Calculated properties

LDA predicts that SrMg2F6 (11-20) [P-31m, #162] (thickness t = 5.2 Å) has a surface energy γ of 0.81 J/m2.
PBEsol gives the (110) surface of Rb2PdH2 [I4/mmm] (9.0 Å film) a surface energy γ of 0.20 J/m2.